{"compound": "Mg₃S₂Te", "space_group": "P3m1", "system": "Sb(Mg) (next to 1 S and 3 Te), 1 of 12 replaced", "method": "PET-OMat-S (machine-learned potential)", "substitution energy [eV]": 2.98}
{"compound": "tetragonal stannous fluoride", "system": "In(Sn), 1 of 8 replaced", "method": "DFT (PBEsol)", "substitution energy [eV]": 1.10}
{"compound": "LaB6", "space_group": "Pm-3m", "system": "C substituting for B, 1 in 24", "method": "PBE+D4", "remark": "doubtful: it includes the strain energy of another functional's geometry", "substitution energy [eV]": 1.37}
{"compound": "MoS₂Se₂Ti", "space_group": "P6̄m2", "system": "Cl(S), 1 of 8 replaced", "method": "MACE-MPA-0 (machine-learned potential)", "remark": "doubtful: it includes the strain energy of another functional's geometry", "substitution energy [eV]": -1.15}
{"compound": "AuAg9In2", "space_group": "P4/mmm", "system": "Pb substituting for In, 1 in 4", "method": "DFT (r2SCAN)", "remark": "doubtful", "substitution energy [eV]": 0.71}
{"compound": "Se₇Ta₂TeW₂", "space_group": "P1", "system": "Cl(Se) (site 6 of 7), 1 of 14 replaced", "method": "r2SCAN+D3(BJ)", "substitution energy [eV]": -0.57}
{"compound": "Ge₄Si₃Sn", "space_group": "P4̄3m", "system": "Sb(Sn), 1 of 4 replaced", "method": "DFT (PBEsol)", "substitution energy [eV]": 0.56}
{"compound": "body-centered tetragonal indium", "system": "Mg(In), 1 of 27 replaced", "method": "DFT (PBEsol)", "substitution energy [eV]": -0.17}
{"compound": "ZrCo2", "space_group": "Fd-3m", "system": "Al substituting for Co, 1 in 16", "method": "SevenNet-0 (machine-learned potential)", "substitution energy [eV]": -0.71}
{"compound": "Bi₄GeTe₇", "space_group": "P3̄m1", "system": "Sb(Te) (site 2 of 4), 1 of 21 replaced", "method": "SevenNet-0 (machine-learned potential)", "remark": "doubtful: it includes the strain energy of another functional's geometry", "substitution energy [eV]": 0.82}
{"compound": "SrSnO3", "space_group": "Imma", "system": "In substituting for Sn, 1 in 6", "method": "MACE-MPA-0 (machine-learned potential)", "substitution energy [eV]": 1.57}
{"compound": "alpha-antimony telluride", "system": "Se(Te) (3-fold site), 1 of 21 replaced", "method": "DFT (LDA)", "substitution energy [eV]": -0.07}
{"compound": "silver", "system": "Au(Ag), 1 of 27 replaced", "method": "PET-OMat-S (machine-learned potential)", "substitution energy [eV]": -0.23}
{"compound": "Hf3ZrO8", "space_group": "P1", "system": "N substituting for O (site 8 of 8), 1 in 16", "method": "DFT (LDA)", "remark": "doubtful: it includes the strain energy of another functional's geometry", "substitution energy [eV]": 5.57}
{"compound": "Pb₃S₂Se", "space_group": "P3̄m1", "system": "Te(Se), 1 of 4 replaced", "method": "MACE-MPA-0 (machine-learned potential)", "substitution energy [eV]": 0.51}
{"compound": "As₄CdMgSi₂", "space_group": "I4̄", "system": "Sn(As), 1 of 20 replaced", "method": "DFT (r2SCAN)", "substitution energy [eV]": 1.92}